First-principles data

Compound  Symmetry  System  expt.  Theory  Remark  Result
InSnI2Br  No. 8  -  -  r²SCAN  -  computed smallest direct gap 1.650 eV
HfTi3Si2C6  No. 156  -  -  HSE06  -  computed smallest direct gap 1.507 eV; hole mass (harmonic mean over directions) 1.739 m_e
cubic PbTiO3  Pm-3m  -  -  HSE12  -  computed smallest direct gap 3.101 eV
MgScNO  No. 123  at 7.5 GPa  -  HSE06  -  computed smallest direct gap 1.919 eV
zinc metagermanate ilmenite  -  on the lattice of ZnTiO3  -  PBEsol  -  computed smallest direct gap 2.257 eV
wurtzite magnesium telluride  No. 186  -1.5% biaxial strain in the (0001) plane  unstrained MgTe (β, wurtzite, P63mc): band gap 3.49 eV (direct)  LAK  -  computed smallest direct gap 3.244 eV
Mg3ZnSTe3  No. 160  on the lattice of Cd3ZnSTe3  -  TASK  -  computed smallest direct gap 2.879 eV
RbMgScCl6  No. 149  -  -  DD-PBE0  -  computed smallest direct gap 7.945 eV
InBrI2  No. 2  -  -  DD-r2SCANH  -  computed smallest direct gap 4.266 eV
MgCd3S3Se  P3m1  +2.4% biaxial strain in the (0001) plane, other dimensions held  -  HSE06  -  computed smallest direct gap 2.001 eV
VO4  No. 15  -  -  HSE06+D3(BJ)  -  computed smallest direct gap 2.350 eV
InGaBP3  No. 186  -3% biaxial strain in the (0001) plane  -  r²SCAN  doubtful: the gap is so narrow that the bands may be crossed or inverted  computed smallest direct gap 0.304 eV